Task: estimate the LAK on r2SCAN geometries result for an O atom (bonded to 1 In, 1 Ga and 1 Zn; 2.98 Å from the defect) at an O vacancy (charge 0; the missing O was bonded to 2 In and 1 Zn; nearest metals Zn at 1.7 Å, In at 1.8 Å, In at 2.2 Å, Zn at 2.7 Å and Zn at 3.1 Å) in glassy InGaZnO$_{4}$ (remark: such values missed their lab check; a learned potential made the glass).
Answer: ¹⁷O QCC (C_Q) 5.30 MHz